Simulation summary

1. ordered K0.5Li0.5BiO3 in R32, #155, on the lattice of KLiNb2O6: HSE06@PBE computed band gap Eg 1.4 eV
2. MnVNP in Cc, #9, -0.8% biaxial strain in the (001) plane: r2SCAN computed band gap Eg 0.0 eV